Computed values

wurtzite BP [No. 186], (11-20) slab, slab thickness = 6.3 Å
functional: PBE+D3(BJ)
ionization energy: 5.63 eV